DFT results

HSE06 run on Ru2IrSi3 in P4/mmm, (1 0 1) surface plane, 5.6 Å film finished: WF = 4.43 eV
BLYP run on La3RhSe2, film, in (001) orientation,, about 9 Å thick (on the ordered crystal's own axes), with Te for the outermost Se finished: WF = 3.55 eV
PBEsol run on AuCu3 in Pmmm, (1 1 0) surface plane, 6.4 Å film finished: WF = 5.06 eV
vdW-DF-cx run on Cu3Au-type ZrPt3, (1 1 1) surface plane, 9.2 Å film finished: WF = 4.93 eV
r2SCAN run on BaPtSi3 in I4mm, (1 0 0) surface plane, 4.4 Å film finished: WF = 3.41 eV
PBEsol run on RhAu8 in I4/mmm, (1 0 0) surface plane, 8.6 Å film (remark: doubtful) finished: WF = 5.12 eV
r2SCAN run on MgAl2B6, (10-10) film, about 14 Å thick ({11-20} on the underlying hexagonal axes), with Ga for the outermost Al finished: WF = 4.83 eV
LDA run on V4MoIr5 in P4/mmm, (1 1 0) surface plane, 7.7 Å film finished: WF = 4.62 eV
r2SCAN run on Y4IrAg3 in P4/mmm, (1 1 0) surface plane, 4.9 Å film finished: WF = 3.13 eV
rMS-RPBEl run on CaMgBi, film, in (100) orientation,, about 9 Å thick (on the ordered crystal's own axes), with La for the outermost Ca finished: WF = 3.04 eV
WC run on Ba2PtPd in P21/m, (100) surface, 17.1 Å film finished: WF = 1.69 eV
vdW-DF2 run on MgPtIn4 in I4/mcm, (100) surface, 3.4 Å film (remark: doubtful: the k-mesh, or the interpolation on it, may be too coarse) finished: WF = 4.24 eV